α-cristobalite SiO2(101) with 4.9 Si-CH3 per nm², recoil ejection of Si(CH3) from the surface, single 27.35 eV recoil event, entire Si(CH3) fragment knocked perpendicularly away from the surface, initially held by 3 Si–O bonds with its Si atom 2.42 Å lower than the highest atom, lateral cell area 1.63 nm², 0 K by r2SCAN molecular dynamics -> ejection angle from the surface normal as the SiO clears the surface 29 °, tangential translational energy of the SiO fragment as it breaks free of the surface 0.10 eV, ro-vibrational KE of SiO upon detachment from the surface 0.15 eV, slab kinetic energy at the moment of SiO escape 3.76 eV, max atomic displacement (slab atoms, at the time of SiO escape) 2.06 Å